DFT results

At the HSE level, a vacancy of Pt beside an adatom of H in free-standing monolayer 1T-PtSe2 (remark: the same atoms are lower as another defect; such sites, shapes and spins missed their lab check) shows an out-of-plane height of H above the monolayer's outer atomic plane in the -2 charge state of 1.09 Å and a Bader charge on H (q = -2) of -0.12 e.